At the DFT (r2SCAN) level, a Zn atom (bonded to 3 O; to 4 O without the defect; 2.63 Å from the defect) at an O vacancy holding one H (charge +1; as H on metal; the missing O was bonded to 1 In, 1 Ga and 2 Zn; nearest metals Zn at 1.6 Å, In at 2.2 Å, Zn at 2.6 Å, Ga at 3.1 Å and In at 3.4 Å) in InGaZnO$_{4}$ quenched into the amorphous state at 270 K ps⁻¹ (remark: not checked against measurements; a learned potential made the glass; includes a lasting rearrangement of the glass; without the cell's charged background, about 0.2 eV higher per unit of positive charge; with the core hole its sign may differ) shows a Zn 1s binding energy shift in the initial-state approximation, relative to the Zn mean in the pristine film of 0.80 eV and an initial-state ΔBE(Zn 1s) vs. the same atom without the defect of 0.47 eV.